At the DFT (PBE) level, Cd<sub>2</sub>MgZnSeTe<sub>3</sub> (space group Pm) (1 + 1 superlattice) shows an average distance between Zn and its 4 nearest neighbours of 2.652 Å and an average distance between Mg and its 4 nearest neighbours of 2.764 Å.